{"formula": "bare NiAl(110)", "case": "surface Ni atom (bonded to H, 6 Al and 4 Ni, and to Si of the adsorbate; 0.1 Å above the adsorbate-free surface's top heavy atom; one of 2 alike) beside intact adsorbed SiH3Cl, coverage 1.08 per nm²", "xc": "RPBE ΔSCF on r2SCAN+rVV10 geometries", "remark": "its lab check passed, but had no case like this; partly dissociated, with a bond stretched by over 18%; at best metastable, as a reacted form is lower", "Ni 2p3/2 core-level binding energy relative to E_F (calibrated against one experimental peak) [eV]": 853.37, "XPS chemical shift of Ni 2p3/2 from the substrate component [eV]": 0.49}
{"formula": "bare NiSi(010), in the setting Pnma, whose b is the shortest axis", "case": "surface Ni atom (bonded to 4 Si, and to Cl of the adsorbate; 0.2 Å above the adsorbate-free surface's top heavy atom; one of 2 alike) beside intact adsorbed SOCl2, coverage 0.89 per nm²", "xc": "r2SCAN ΔSCF on r2SCAN+rVV10 geometries", "remark": "its lab check passed, but had no case like this; the thin slab distorts; the surface is metastable, as it has a lower form; its calibration, in a metal, may not carry over; at best metastable, as a reacted form is lower", "Ni 2p3/2 core-level binding energy relative to E_F (calibrated against one experimental peak) [eV]": 852.93}